First-principles data

* Al diffusion along the symmetric tilt grain boundary of hcp Ru with boundary plane (11-21) and tilt axis [1-100]: GGA-PBEsol (remark: the same calculation in r2SCAN missed its lab check) energy penalty for substitutional occupancy by Al relative to its most stable state there 0.00 eV, relative energy of the substitutional Al–vacancy pair on Ru sites, referenced to the most stable Al state there 1.95 eV
* Al diffusion along the Σ5 (001) twist grain boundary in bcc Mo: GGA-PBEsol (remark: the same calculation in r2SCAN missed its lab check) energy penalty for substitutional occupancy by Al relative to its most stable state there 0.00 eV, relative energy of the substitutional Al–vacancy pair on Mo sites, referenced to the most stable Al state there 1.48 eV, relative energy of the Al interstitial or interstitialcy, referenced to the most stable Al state there 1.47 eV